Simulation summary

We ran r²SCAN+rVV10 on a shorted metal-ferroelectric-metal structure of Pca2_1 ZrO2(001) with Ti-terminated TiN(111) as top and bottom electrodes (8 cation planes thick, rock-salt TiN strained to fit the film, abrupt single-domain model, polarization counted from cubic fluorite, with 1 O removed for each outermost cation at its top interface, polarized away from the top interface, planes counted from the interface that the polarization points away from) (remark: not checked against measurements) and found that its out-of-plane polar offset Δz(cation–anion) at cation plane 2 is 0.19 angstrom, its out-of-plane polar offset Δz(cation–anion) at cation plane 3 is 0.23 angstrom, its out-of-plane polar offset Δz(cation–anion) at cation plane 4 is 0.23 angstrom, its out-of-plane polar offset Δz(cation–anion) at cation plane 5 is 0.23 angstrom, its out-of-plane polar offset Δz(cation–anion) at cation plane 6 is 0.23 angstrom and its out-of-plane polar offset Δz(cation–anion) at cation plane 7 is 0.22 angstrom.